| formula | case | functional | remark | result | experiment |
|---|---|---|---|---|---|
| Er3Si5 on Si(001), with segregated Al | - | r2SCAN with HSE06 band edges | this method failed its lab check; 4f levels left out | electron barrier 0.21 eV; hole barrier 0.91 eV | - |
| CaSi on InAlAs2(110) | - | r2SCAN with HSE06 band edges | this method failed a lab check: a barrier's change between two contacts on one III–V crystal; this method failed a lab check: a barrier's change between two nitrides or other such compounds on Si or Ge | electron barrier -0.35 eV; hole barrier 1.71 eV | - |
| ScAl3 contact on Si(111) | - | r2SCAN with HSE06 band edges | this method failed its lab check | electron barrier 0.59 eV; hole barrier 0.53 eV | - |
| Cu(111) on Zr-ended CaZrO3(010) (orthorhombic perovskite structure) | - | r2SCAN+rVV10 with HSE06 band edges | - | electron barrier 2.21 eV | - |
| C in place of Si at the interface of Al(001) on Si(001) | 1.69×10¹⁴ per cm² | r²SCAN | an idealized interface; this method failed its lab check | electron barrier 0.64 eV; hole barrier 0.14 eV | - |
| film of Sn(100) on ZrSiO4(101) (zircon structure) | - | r2SCAN+rVV10 with HSE06 band edges | - | electron barrier 2.52 eV | - |
| NiGe contact on Cd2SeTe(001) | - | r2SCAN with HSE06 band edges | this method failed a lab check: a barrier's change between two contacts on one III–V crystal; this method failed a lab check: a barrier's change between two nitrides or other such compounds on Si or Ge | electron barrier 0.12 eV; hole barrier 0.97 eV | - |
| CuAlO2(01-12) (R-3m) covered by Cu2GeTe3(010) (Imm2) | - | r2SCAN+rVV10 with HSE06 band edges | this method failed a lab check: a barrier's change between two metals on one substrate | electron barrier 1.95 eV; hole barrier 1.55 eV | - |
| film of Ag(001) on SiC(10−10) (4H structure) | - | r2SCAN+rVV10 with HSE06 band edges | - | electron barrier 1.81 eV | Ag on SiC (6H): Schottky barrier for electrons 1.45 eV (single crystal, n-type, terraced surface) |
| GdGaO3(110) (Pnma) covered by Ta4AlC3(0001) (P6_3/mmc) | - | r2SCAN+rVV10 with HSE06 band edges | this method failed a lab check: a barrier's change between two metals on one substrate; 4f levels left out | electron barrier 2.04 eV; hole barrier 3.78 eV | - |
| CaSi on AlSb(110) | - | r2SCAN with HSE06 band edges | this method failed a lab check: a barrier's change between two contacts on one III–V crystal; this method failed a lab check: a barrier's change between two nitrides or other such compounds on Si or Ge | electron barrier 0.71 eV; hole barrier 0.86 eV | - |
| Fm-3m CoSi2(110) on Pnma GdAlO3(001) | - | r2SCAN+rVV10 with HSE06 band edges | this method failed a lab check: a barrier's change between two metals on one substrate; 4f levels left out | electron barrier 2.46 eV; hole barrier 4.38 eV | - |
| TiN(001) on La2SiO5(−101) (X1 oxyorthosilicate structure) | - | r2SCAN+rVV10 with HSE06 band edges | - | electron barrier 1.73 eV | - |
| HfO2(001) (P4_2/nmc) covered by TbAs(100) (Fm-3m) | - | r2SCAN+rVV10 with HSE06 band edges | this method failed a lab check: a barrier's change between two metals on one substrate; 4f levels left out | electron barrier 1.27 eV; hole barrier 5.03 eV | - |
| amorphous Ta0.9Y0.1O2.4/GaN insulator-semiconductor interface | - | r2SCAN with hybrid band edges | a learned potential made the glass; this method failed a lab check: barrier for electrons | electron barrier 1.217 eV | - |
| Sc3In contact on Si(001) | - | r2SCAN with HSE06 band edges | this method failed its lab check | electron barrier 0.16 eV; hole barrier 0.96 eV | - |